First-principles data

Task: estimate the r²SCAN result for a Σ13(510) grain boundary in Cu with O in hole 2.
Answer: segregation energy per defect -1.21 eV, EGB 0.361 J/m2, GB expansion eGB 0.484 Å and area-specific resistance (ASR) 0.4886 fΩ m²

Q: What does r²SCAN give for a Σ5(310) grain boundary in Co with S at interstitial site 1 and B at interstitial site 3?
A: The segregation energy per defect is -1.86 eV, the EGB is -1.70 J/m2 and the GB expansion eGB is 0.817 Å.

Task: estimate the PET-MAD (a learned potential) result for a (10-13) ruthenium grain boundary with carbon in interstice 1 and the compressed host atom removed.
Answer: segregation energy per defect -0.575 eV, EGB 1.42 J/m2 and GB expansion eGB 0.765 Å

Task: estimate the PET-MAD (a learned potential) result for Cu Σ5(100) twist GB (S_Cu at the expanded site).
Answer: segregation energy per defect -0.203 eV, EGB 0.719 J/m2 and GB expansion eGB 0.797 Å

Q: What does r²SCAN give for a Σ5(210) grain boundary in Cu, second form, with C in hole 1, in a 2-fold cell?
A: The segregation energy per defect is -0.988 eV, the EGB is 0.83 J/m2, the GB expansion eGB is 0.353 Å and the area-specific resistance (ASR) is 0.32 fΩ m².

Q: What does PET-MAD (a learned potential) give for a Σ17(410) grain boundary in W with N in hole 1?
A: The segregation energy per defect is -3.37 eV and the GB expansion eGB is 0.372 Å.

Task: estimate the r²SCAN result for the Σ11(113) Cu GB with co-segregated C (interstitial position 2) and S (large-volume substitutional site) in a 4-fold cell.
Answer: segregation energy per defect -0.329 eV, EGB 0.108 J/m2 and GB expansion eGB 0.615 Å

Task: estimate the PET-MAD (a learned potential) result for a (10-14) grain boundary in Ru with C in hole 3 and S for its tight atom.
Answer: segregation energy per defect -1.23 eV, EGB 0.124 J/m2 and GB expansion eGB 0.694 Å

Task: estimate the PET-MAD (a learned potential) result for a Σ13(510) grain boundary in W with B at interstitial site 1 and Si at the roomy substitutional site.
Answer: segregation energy per defect -1.64 eV and GB expansion eGB 1.04 Å

Task: estimate the PET-MAD (a learned potential) result for the Ru (10-11) GB (2× supercell) with interstitial S (site 2) and a host vacancy (loose site).
Answer: segregation energy per defect -1.05 eV, EGB 0.497 J/m2 and GB expansion eGB 0.668 Å

Q: What does LDA (Quantum ESPRESSO, on a learned potential's structure) give for a Σ11(113) grain boundary in Ir with H in hole 1 and H in hole 2 and F for its roomy atom and B for its tight atom, in a 2-fold cell?
A: The segregation energy per defect is -0.612 eV and the EGB is -0.966 J/m2.

Task: estimate the PET-MAD (a learned potential) result for a Σ7(123) grain boundary in Mo with S at interstitial site 1, C at interstitial site 3 and substitutional S at the tight site.
Answer: segregation energy per defect -1.73 eV and GB expansion eGB 1.58 Å

Q: What does PET-OMATPES (a learned potential) give for the S-segregated Σ5(210) GB of Co (4-fold cell, interstitial position 1)?
A: The segregation energy per defect is -1.98 eV, the EGB is 0.923 J/m2 and the GB expansion eGB is 0.442 Å.

Q: What does PET-MAD (a learned potential) give for a (11-23) grain boundary in Ru, second form, with its tight atom taken out?
A: The segregation energy per defect is -2.15 eV, the EGB is 1.86 J/m2 and the GB expansion eGB is 0.277 Å.

Q: What does PET-MAD (a learned potential) give for a Σ3(112) GB in W with Si segregated to the small-volume substitutional site?
A: The segregation energy per defect is -0.671 eV, the EGB is -0.142 J/m2 and the GB expansion eGB is 1.11 Å.

Q: What does PET-MAD (a learned potential) give for a (10-14) grain boundary in Ru, second form, with O in hole 2 and C in hole 3 and C for its tight atom?
A: The segregation energy per defect is -1.09 eV, the EGB is -0.285 J/m2 and the GB expansion eGB is 0.700 Å.

Q: What does PET-MAD (a learned potential) give for the O-doped Mo Σ3(111) grain boundary (interstitial site 1, 2-fold supercell)?
A: The segregation energy per defect is -2.14 eV and the GB expansion eGB is 0.315 Å.

Task: estimate the r²SCAN result for the Ru grain boundary on (10-13) with interstitial hole 1 occupied by O.
Answer: segregation energy per defect -1.30 eV, EGB -0.144 J/m2, GB expansion eGB 0.447 Å and area-specific resistance (ASR) 0.5882 fΩ m²

Q: What does PET-MAD (a learned potential) give for a Σ13(510) grain boundary in Mo with S in hole 1 and O for its tight atom?
A: The segregation energy per defect is -2.23 eV and the GB expansion eGB is 0.947 Å.

Q: What does PET-OMATPES (a learned potential) give for a Σ27(115) CSL boundary in cobalt with B substituted for the tightly packed Co atom?
A: The segregation energy per defect is -1.97 eV and the GB expansion eGB is 0.405 Å.

Task: estimate the PET-MAD (a learned potential) result for a (20-21) grain boundary in Ru with F in hole 1.
Answer: segregation energy per defect -1.09 eV, EGB 0.0941 J/m2 and GB expansion eGB 0.408 Å

Q: What does PET-MAD (a learned potential) give for the C-doped Mo Σ3(110) twist GB (interstitial sites 1 and 2 both occupied)?
A: The segregation energy per defect is -1.18 eV and the GB expansion eGB is 0.427 Å.

Task: estimate the PET-MAD (a learned potential) result for the Mo Σ19(116) GB with S_i at site 1 and S_Mo at the loose site.
Answer: segregation energy per defect -1.93 eV, EGB -0.151 J/m2 and GB expansion eGB 1.14 Å

Task: estimate the PET-MAD (a learned potential) result for a Σ9(221) grain boundary in Cu with its roomy atom taken out, in a 3-fold cell.
Answer: segregation energy per defect -0.592 eV, EGB 1.04 J/m2 and GB expansion eGB 0.295 Å